Calculated properties

* Ba2CdSe3 (Pnma): HSE06 hybrid DFT calculated band gap 2.54 eV
* CsCu2Se3 (C2/m): HSE06 hybrid DFT calculated band gap 0.53 eV
* Pm4HgSe3 (I4/mmm): DFT (PBEsol) (remark: 4f levels left out) calculated band gap 0.00 eV
* Na2UGeO6 (P42/m): HSE06 hybrid DFT calculated band gap 4.45 eV